{"compound": "Sr3Ga2P4", "space_group": "C2/c", "method": "r2SCAN", "energy of formation [eV per atom]": -1.05}
{"compound": "InAlSb2", "space_group": "P3m1", "method": "PBEsol", "elastic constant C44 [GPa]": 19.32, "Poisson's ratio (Hill average)": 0.284, "longitudinal speed of sound in a polycrystal [km/s]": 3.991, "transverse speed of sound in a polycrystal [km/s]": 2.191, "elastic Debye temperature [K]": 229.4}
{"compound": "KGaPo2", "space_group": "I4/mcm", "method": "TM", "mean electron mass [electron masses]": 0.26}
{"compound": "MoIr2Rh", "space_group": "Cmcm", "system": "Cu substituting for Rh, 1-in-8 replacement", "method": "r2SCAN", "substitution energy [eV]": 1.06}
{"compound": "PtSe2Br2", "space_group": "C2/m", "system": "sheet, 3 layers", "method": "HSE06+D3", "mean distance to the nearest neighbour [Å]": 2.428, "height between the outermost atoms [Å]": 19.11, "mean spacing of the layers [Å]": 7.222}
{"compound": "BaPdP", "space_group": "I41md", "system": "(100) surface, 4.4 Å thick film", "method": "r2SCAN+SOC", "calculated band gap [eV]": 0.00}
{"compound": "AgIn4", "space_group": "I4/m", "system": "(001) surface, 9.8 Å film", "method": "r2SCAN+SOC", "calculated band gap [eV]": 0.00}
{"compound": "LaYNb2O8", "space_group": "I-4", "method": "r2SCAN", "remark": "doubtful", "hole mass (harmonic mean over directions) [m_e]": 1.957}
{"compound": "HfZr3S4Se4", "space_group": "P3m1", "system": "neutral vacancy on the Se sublattice (next to 1 Hf and 2 Zr), supercell of 36 atoms", "method": "HSE06+D3(BJ)", "calculated widest gap near the Fermi level [eV]": 1.617, "calculated gap between filled and empty levels [eV]": 0.000}
{"compound": "Mg2Zn4SSe5", "space_group": "P3m1", "system": "neutral vacancy on the Mg sublattice (site 1 of 2), supercell of 48 atoms", "method": "LDA", "calculated widest gap near the Fermi level [eV]": 1.255, "calculated gap between filled and empty levels [eV]": 0.000}
{"compound": "Ga5P2Sb3", "space_group": "Imm2", "method": "HLE16", "mean electron mass [electron masses]": 0.04}
{"compound": "Cs2NaCrF6", "space_group": "Fm-3m", "method": "PBEsol", "largest spin moment on one atom [μB]": 2.506}
{"compound": "AcZnAsO", "space_group": "P4/nmm", "method": "PBEsol", "remark": "doubtful: the gap is so narrow that the bands may be inverted", "mean electron mass [electron masses]": 0.21}
{"compound": "PdAuBi4", "space_group": "P21/c", "method": "PET-OMat-S (machine-learned potential)", "lowest optical phonon at the zone centre (negative if imaginary) [cm⁻¹]": 25.59}
{"compound": "Nb3Cu", "space_group": "P4/nmm", "system": "neutral O interstitial defect, supercell of 32 atoms", "method": "r2SCAN", "largest shift of a host atom [Å]": 0.300}
{"compound": "Cs2TaBrI5", "space_group": "I4mm", "method": "LDA", "density of states within about 0.4 eV of the Fermi level [states/eV per atom]": 0.752}